Within B2GP-PLYP-D3(BJ)//ωB97X-D3(BJ), the gas-phase dissociative ionization e⁻ + NbO(OMe)2 → NbO(OMe)⁺ + OCH3 + 2 e⁻ (remark: not checked against measurements) is found to have a thermochemical threshold energy at 0 K of 11.81 eV.
Within B2GP-PLYP-D3(BJ)//ωB97X-D3(BJ), the gas-phase dissociative ionization e⁻ + Sb(OEt)3 → Sb(OEt)2⁺ + OEt + 2 e⁻ (remark: not checked against measurements; a structure keeps a stray imaginary mode) is found to have a thermochemical threshold energy at 0 K of 10.00 eV.
ion-pair production in the gas phase (e + Ge(NH2)2 → Ge(NH2)⁺ + NH2⁻ + e) was studied in PBE0-D3(BJ)//ωB97X-D3(BJ) (remark: not checked against measurements), where its thermochemical threshold energy at 0 K equals 9.85 eV.
Within r²SCAN-D4//ωB97X-D3(BJ), the gas-phase dissociative ionization e⁻ + Hacac → CH3C(OH)CHCO + CH3⁺ + 2 e⁻ (parent molecule: acetylacetone (enol)) is found to have a thermochemical threshold energy at 0 K of 13.69 eV.